formula & symmetry & system & functional & remark & result \\
\hline
V$_{2}$Pt$_{9}$Ga & P4/mmm, tetragonal & - & MACE-MPA-0 (machine-learned potential) & - & K$_{0}$ 240 GPa \\
NbW$_{4}$S$_{5}$Se$_{5}$ & - & freestanding sheet & r2SCAN+SOC & - & computed largest eigenvalue gap in the neighborhood of the Fermi level 1.375 eV; computed electronic gap between occupied and empty levels 0.000 eV \\
YPd$_{5}$Sn & P4/mmm, tetragonal & neutral point defect Y$_\text{Sn}$, supercell size: 28 atoms & mBEEF & - & D(E) averaged from about 0.4 eV below to about 0.4 eV above E$_{F}$ 0.265 states/eV per atom \\
(1 0 1) Mg$_{4}$AlSn surface & P4/mmm, tetragonal & 11.6 Å thick film & r2SCAN meta-GGA & - & average distance from each atom to its closest neighbor 2.841 Å; geometric slab thickness excluding atomic radii 9.161 Å; shortest interatomic distance 2.781 Å \\
betaII-lithium manganese orthosilicate & - & - & PBEsol+DMFT & - & long-time d-shell moment in the paramagnet (maximum over sites) 4.841 μB; instantaneous d-shell moment (maximum over sites) 4.857 μB \\
(10$\bar{1}$0) VMoF$_{6}$ surface & R$\bar{3}$, rhombohedral & 4.5 Å thick film & HSE06 hybrid DFT & - & E$_{surf}$ 0.5 J m⁻² \\
(1 0 1) MgTi surface & P4/nmm, tetragonal & 16.4 Å thick film & rVV10 & - & workfunction 3.7 eV \\
(1 0 0) AgBiF$_{4}$ surface & I4$_{1}$md, tetragonal & 11.5 Å thick film & HLE17 & - & computed VBM–CBM gap 3.5 eV \\
NiAu$_{3}$As$_{8}$ & R$\bar{3}$, rhombohedral & neutral point defect V$_\text{Au}$, 24-atom supercell, referenced to the pure elements & r2SCAN meta-GGA & - & energy of formation 1.5 eV \\
Hf12TiAl3 & P4/mmm & neutral Hf vacancy (site 5 of 5), 32-atom cell & r2SCAN meta-GGA & - & mean radial displacement of the defect's first coordination shell (positive outward) -0.011 Å; largest atomic shift in the host crystal 0.042 Å \\
BaPtAs$_{2}$O$_{8}$ & P$\bar{3}$, trigonal & point defect Sb$_\text{As}$, 1/6 substitution & r2SCAN meta-GGA & doubtful & ΔE$_{sub}$ 0.9 eV \\
La3RuSn & P21/m & (010) surface, 3.6 Å film & DFT (PBEsol) & - & average distance from each atom to its closest neighbor 2.592 Å; geometric slab thickness excluding atomic radii 3.240 Å; shortest interatomic distance 2.522 Å \\
KLi2LuSb2 (11-20) surface & P-3m1 & film thickness 9.2 Å & HSEsol & - & computed VBM–CBM gap 1.4 eV \\
InGeGaTe$_{3}$ & P3m1, trigonal & neutral point defect V$_\text{Te}$ (next to 3 Ga and 3 In), 24-atom supercell, referenced to the pure elements & r2SCAN meta-GGA & doubtful & energy of formation 1.5 eV \\
WSi$_{5}$C$_{6}$ & P2, monoclinic & point defect B$_\text{C}$ (next to 3 Si and 1 W), 1/12 substitution & PET-OMAD-S (machine-learned potential) & - & ΔE$_{sub}$ 0.2 eV \\
(1 1 0) Heusler Co$_{2}$MnGa surface & Fm$\bar{3}$m, cubic & 4.0 Å thick film & PET-OMat-S (machine-learned potential) & - & E$_{surf}$ 2.0 J m⁻² \\